According to r²SCAN+rVV10, BaNi₃Zn₅ (Cmcm) has a magnetic moment of 0.00 μB/atom.
At the r²SCAN level, Na₃Mn₃Ge₂Te₈ (R3̄m) (remark: the magnetic order is undecided) shows a magnetic moment of 0.00 μB/atom.